Q: What does HSE06-D3(BJ)//r²SCAN+rVV10 give for the reaction PH3(g) → PH2* + H* (dissociative adsorption) at the two atoms of one dimer (bare Si and bare Si) on otherwise chlorine-covered silicon (001)-(2×1) surface (2.36 nm² cell) (remark: r2SCAN+rVV10 missed its lab check on barriers)?
A: The activation energy with respect to the adsorbed reactant is 0.76 eV, the E_TS relative to separated reactants is -0.87 eV and the reverse barrier height E_b,rev is 1.74 eV.

Task: estimate the r²SCAN+rVV10 result for the reaction O-H* + O-Zr(C5H5)(NMe2)2* → (O)2Zr(C5H5)(NMe2)* + HNMe2 (later ligand exchange; following O-H* + ZrCp(NMe2)3 → O-Zr(C5H5)(NMe2)2* + HNMe2; the grafted Zr is bonded to one O of the surface) on amorphous SiO2 with 4.1 OH per nm² (1.45 nm² cell) (remark: this method missed its lab check on barriers; one patch of a glass that a learned potential made).
Answer: barrier height 0.37 eV, reverse activation energy from the adsorbed products 0.88 eV and effective energy barrier including the desorption step (largest climb from any state to any later state) 0.59 eV

Task: estimate the r²SCAN+rVV10 result for the reaction SiH3Cl(g) → SiH2Cl* + H* (dissociative adsorption) at neighbouring atoms of two dimers in one row (bare Ge and bare Ge) on clean Si(001)-(2×1) (2.36 nm² cell) (remark: this method missed its lab check on barriers; a state with two lone dangling bonds may have a lower, spin-polarized form).
Answer: activation energy with respect to the adsorbed reactant 0.45 eV, E_TS relative to separated reactants 0.07 eV, reverse barrier height E_b,rev 1.62 eV and maximum uphill energy along the reaction pathway, from any state to any later one 0.45 eV

Q: What does HSE06-D3(BJ)//r²SCAN+rVV10 with a CCSD(T) cluster correction give for the etch step (*Ge)(*GeH)2GeH + H2O(g) + NH3(g) → (*Ge)(*GeH)2Ge(OH) + H2(g) + NH3(g) (H2O replacing H, with NH3 as the proton's relay) on slab of Ge(110) whose top-layer atoms are each capped with one H (1.36 nm² cell) (remark: r2SCAN+rVV10 missed its lab check on barriers)?
A: The reaction barrier measured from the adsorbed initial state is 1.90 eV, the TS energy relative to isolated reactants is 1.38 eV and the reverse activation energy relative to the adsorbed products is 1.64 eV.

Q: What does rev-vdW-DF2//r²SCAN+rVV10 give for the reaction N-H* + SiMe3(NMe2) → N-SiMe3* + HNMe2 (SiMe3(NMe2) = (dimethylamino)trimethylsilane) on AlN(0001), with NH2 on three in four of the top Al atoms and NH3 on the rest (1.00 nm² cell) (remark: r2SCAN+rVV10 missed its lab check on barriers; a lower path may exist; the polar slab has an unscreened field)?
A: The energy barrier with respect to the adsorbed state is 2.61 eV and the E_TS relative to the separated reactants is 2.06 eV.